Computed values

formula & space group & case & method & remark & result \\
\hline
pristine GaN(10-10) & - & F atom (bonded to Si, and to Ga of the surface; F-Si 1.92 Å, F-surface Ga 1.92 Å) of intact adsorbed SiF4, adsorbate coverage of 1.01 per nm² & r2SCAN ΔSCF on r2SCAN+rVV10 geometries & not checked against measurements; partly dissociated, with a bond stretched by over 18% & F 1s binding energy minus that of F bonded to Si in gaseous SiF4 -3.96 eV; initial-state component of the F 1s binding energy shift with respect to F bound to Si in gaseous SiF4 -1.16 eV; screening contribution to the F 1s binding energy shift with respect to F bound to Si in gaseous SiF4 -2.80 eV \\
substitutional Sn on an In site with added F near the amorphous HfO2/amorphous In2O3 interface & - & z = 6.6 Å into amorphous In2O3, with z = 0 at interface 1 & HISS & one site in one model; shallow levels aren't counted; the passivant doesn't stay bonded at the defect; includes a wider rearrangement of the stack & energetically favored charge state with the Fermi level at the top of the valence band of amorphous In2O3 2 e; q at EF = E_CBM of amorphous In2O3 0.00 e \\
GaAlAs2 (P-4m2) with Cd on 3.12% of the Ga sites (3.4×10²⁰ cm⁻³) & - & ordered alloy, periodic array of neutral dopants, at the undoped r2SCAN lattice, no spin-orbit coupling & LAK on r2SCAN geometries & the same calculation in HSE06 missed its lab check & rigid-band blue shift of the absorption edge of the undoped host at the same hole density 0.153 eV; m_opt (pristine host, rigid-band model, equal hole density) 0.483 m₀; unscreened ħω_p (undoped host, rigid bands, same hole concentration) 0.988 eV \\
amorphous In-Ga-Zn oxide (In:Ga:Zn = 3:2:1) & - & O atom (bonded to 3 In and 1 Ga at 1.85 to 2.41 Å), defect-free, quenched sample 4 & LAK on r2SCAN geometries & such values missed their lab check; a learned potential made the glass & nuclear quadrupole coupling constant C_Q of ¹⁷O 2.38 MHz \\
baddeleyite (zirconia) & - & Mg_Zr center, spin-polarized, total moment 2 μB at charge state +2 and 1 μB at charge state +1 & HSE06 & the same atoms are lower as another defect; such values missed their lab check & accepting-mode phonon energy ħΩ for charge state +2, along the +2/+1 configuration coordinate 32 meV; energy released on relaxing charge state +1 from the equilibrium geometry of charge state +2 to its own 1.26 eV; Huang–Rhys factor for lattice relaxation after the charge-state change +2 → +1, evaluated in charge state +1 30; accepting-mode phonon energy ħΩ for charge state +1, along the +2/+1 configuration coordinate 37 meV; emission FWHM at 0 K for electron capture in charge state +2 0.57 eV \\
the reaction Ni(acac)2* → Ni(acac)* + acac* on Ni/Si-terminated NiSi(111) precovered with 3.9 I per nm² & - & 1.54 nm² cell, acac: acetylacetonate & rev-vdW-DF2 & this method missed its lab check on clean surfaces' barriers; no saddle, and the path may rise further; DFT didn't follow the whole path & energy of the highest point on the proposed path relative to the adsorbed reactant 0.31 eV; top of the proposed energy profile, with the gas-phase reactant as the zero of energy -1.75 eV \\
bare cubic TaN(100), distorted & - & C atom (bonded to 3 H and N; one of 10 alike) of intact adsorbed Ta(NMe2)5, coverage 0.65 per nm² & r2SCAN+rVV10 & the thin slab distorts; the surface is metastable, as it has a lower form; partly dissociated, with a bond stretched by over 18% & min. C-H bond distance 1.09 Å; longest C–H bond length 1.10 Å; d_C-N 1.47 Å; vertical offset Δz from the highest non-H atom of the pre-adsorption surface 2.1 Å \\
rutile magnesium fluoride & - & Ir_Mg center & DD-RSH-CAM & spin-orbit coupling matters here, and is left out; less sure for a partly filled d or f shell; the host's gap may be too wide & E(3-/4-) - E_VBM 13.56 eV; E_CBM - E(3-/4-) 0.65 eV \\
rhombohedral perovskite lanthanum aluminate & - & H_i–Ca_La complex, most favourable atomic arrangement for each defect charge & r²SCAN & rough, as the host's stress is far from linear; not checked against measurements & relaxation volume in charge state 0 0.9 Å3; rate of change of formation energy with (001) in-plane biaxial tensile strain at charge 0 -36 meV/%; dE_f/dε for uniaxial stress ∥ [100] (ε > 0 in tension, q = 0, min. over orientations) -17 meV/%; rate of change of the formation energy with uniaxial-stress tensile strain along [100], q = 0, highest value over orientations -2 meV/% \\
reaction of the F⁻ anion with SiF3–NHSi(CH3)3 (model compound for SiCN) that cleaves the Si–N linkage in water & - & 3 extra explicit H2O, [etchant] = 1 M, associative pathway & r2SCAN-D4/SMD//B3LYP-D4 & this method missed its lab check & ΔG of the reactant complex vs. separated reactants (25 °C) 21.4 kJ mol⁻¹; Gibbs free energy of the first transition state (Si-F bond formation) relative to the separated reactants at 25 °C 21.8 kJ mol⁻¹; Gibbs energy change from the separated reactants to the first intermediate (adduct) at 25 °C -18.0 kJ mol⁻¹; ΔG‡(TS2) with respect to the separated reactants for Si–O bond formation at 25 °C 19.4 kJ mol⁻¹; free energy of intermediate 2 (an adduct) with respect to the isolated reactants at 25 °C 16.7 kJ mol⁻¹; Gibbs free energy of TS3 (2 H transfers) relative to the separated reactants at 25 °C 15.3 kJ mol⁻¹ \\
silicon & - & Cr_i–C_Si complex, spin-polarized, total moment 5 μB at charge state +1 and 4 μB at charge state 0, not the lowest-energy structure but a metastable one at charge state 0 & r²SCAN & the pair isn't bound at some charges; such values missed their lab check & energy released on relaxing charge state +1 from the equilibrium geometry of charge state 0 to its own 0.10 eV; Huang–Rhys factor for lattice relaxation after the charge-state change 0 → +1, evaluated in charge state +1 3.9; accepting-mode phonon energy ħΩ for charge state +1, along the +1/0 configuration coordinate 25 meV; energy released on relaxing charge state 0 from the equilibrium geometry of charge state +1 to its own 0.08 eV; Huang–Rhys factor for lattice relaxation after the charge-state change +1 → 0, evaluated in charge state 0 3.2; accepting-mode phonon energy ħΩ for charge state 0, along the +1/0 configuration coordinate 25 meV \\
otherwise H-covered Ge(001)-2×1 & - & reaction SbCl3(g) → SbCl2* + Cl* (dissociative adsorption) at the two atoms of one dimer (bare Ge and bare Ge), 2.56 nm² cell & rev-vdW-DF2//r2SCAN+rVV10 & not checked against measurements & precursor-state adsorption energy before reaction (negative = bound) -0.50 eV; reaction energy ΔE, separated reactants → product -1.83 eV \\
5-atom Pt cluster on hydroxylated monoclinic HfO2(-111), with 2.3 terminal OH and 2.3 bridging OH per nm² & - & unreacted on the surface & rev-vdW-DF2 & the same calculation in r2SCAN+rVV10 missed its lab check; the flat form isn't level & flat-lying to heaped or upright conversion energy 0.00 eV \\
metathesis reaction WH3Br2 + SiH4 → WH4Br + SiH3Br in the gas phase & - & - & ωB97M-V//ωB97X-D3(BJ) & not checked against measurements; the saddle lies below the separated products; strong spin-orbit coupling is left out & activation enthalpy ΔH‡ at 298 K for the doublet pathway from isolated reactants 63.6 kJ mol⁻¹ \\
gas-phase ligand exchange Cu(P(CH3)3)(acac) + Zn(C2H5)2 → Cu(P(CH3)3)(C2H5) + Zn(C2H5)(acac) & - & acac: acetylacetonate & ωB97M-V//ωB97X-D3(BJ) & not checked against measurements; the saddle lies below the separated products; a lower saddle may exist & 298 K activation enthalpy for the singlet channel measured from the separated-reactant asymptote -28.0 kJ mol⁻¹ \\
zinc telluride & - & H_i center, spin-polarized, total moment 1 μB at charge state 0 and 0 μB at charge state -1 & r²SCAN & one charge is never the lowest (negative U); this method missed its lab check & acceptor ionization energy (0/-) 0.42 eV; E_CBM - E(0/-) 1.38 eV \\
aqueous [Ce(C4H4O5)(H2O)6]⁺ & - & tricapped trigonal prismatic, doublet, ligand bound by 1 alcohol OH and 2 carboxyl O, protonated at coordinated alcohol O; ligand, in any protonation state: L-malate & B3LYP-D4/C-PCM with no outer waters & - & r(O–H) for the most positive H 0.970 Å; zero-point energy 598.9 kJ mol⁻¹; CN_Ce 9 \\
NbSi2 & P6222 & Ir migration by the vacancy mechanism, on Nb's site, paired with a vacancy of Nb & RPBE on r2SCAN geometries & the same calculation in r2SCAN missed its lab check; an upper bound & Ea for diffusion at constant cv 4.36 eV \\
SiH2I2* → SiH2I* + I* on Si-terminated PtSi(011) (b < a < c) with 17.7 Pt nm⁻² preadsorbed & - & A = 1.58 nm² & harmonic transition-state theory on RPBE//rev-vdW-DF2 & the surface itself rearranges; an adsorbed state may be short-lived; the saddle is mainly another motion than the bond's breaking; further bonds break past the saddle & log₁₀(k_−1/s⁻¹), reverse step, per site with θ = 1 for each reacting adsorbate, T = 300 °C -3.3 \\
(CH3)3CNH2* → CH3C(CH2)(CH3)NH2* + H* on Ir(111) precovered with 1.9 hfac nm⁻² & - & 1.61 nm² cell, hfac: hexafluoroacetylacetonate & RPBE//rev-vdW-DF2 & any barrier to entering the layer is left out & transition-state energy relative to the gas-phase reactant 1.00 eV \\
magnesium oxide & - & Na_Mg–N_O complex, charge +3, spin 1/2, about C1 symmetry, nucleus: Mg with 5 O at 1.87 to 2.47 Å and 1 N at 1.96 Å, 1.96 Å from the atom with the most spin & HSE06 & the isotropic part lacks core polarization & isotropic hyperfine constant a(²⁵Mg) -6.74 MHz; axial component b of the ²⁵Mg hyperfine tensor (A∥ = A_iso + 2b) -1.58 MHz \\
ordered Hf0.5Zr0.5O2 & Pc & H_i–La_Zr complex, polar orthorhombic phase, Hf and Zr in alternate (001) planes, charge -1, spin 1/2, about C1 symmetry, nucleus: Zr with 7 O at 2.08 to 2.21 Å, 3.29 Å from the atom with the most spin & DD-PBE0 on HSE06 geometries & hardly checked against measurements for such a metal; this charge is never the stable one; much of the isotropic part may be the PAW potential's error; the isotropic part is numerically unsure by about 3 MHz; the orbital term is left out, and may be large; the isotropic part lacks core polarization & isotropic component of the ⁹¹Zr hyperfine tensor 25.9 MHz \\
amorphous multicomponent oxide with In, Ga and Zn cations in a mole ratio of 5:1:6 & - & Zn atom (bonded to 4 O at 1.92 to 2.11 Å), pristine, quenched model 5 & r2SCAN with semicore states & such values missed their lab check; a learned potential made the glass & QCC C_Q for Zn-67 32.0 MHz \\
lone O2 molecule on free-standing monolayer h-BN with a 10-atom double-hexagon pore, one H bonded to each of its 8 edge atoms & - & the relaxed defect's faces differ, one named the top side & r2SCAN+rVV10 & r2SCAN+rVV10 missed its lab check on the few such cases measured; the molecule can also react with the sheet & ETS − E_sheet − E_gas for permeation 0.049 eV; physisorption adsorption energy at the upper-surface minimum, negative if favorable -0.120 eV; barrier to pass through the sheet from the upper-side physisorption well 0.168 eV \\